| Crystal | Symmetry | Method | Result |
|---|---|---|---|
| TiAgIn2 intermetallic | P4/mmm, no. 123 | r²SCAN | nearest neighbours (Ti–In) 2.97 Å; nearest neighbours (Ag–In) 3.01 Å |
| LiV4OF11 | P1 | r2SCAN+U | nearest neighbours (V–O) 1.80 Å; nearest neighbours (V–F) 1.88 Å; nearest neighbours (Li–F) 1.98 Å |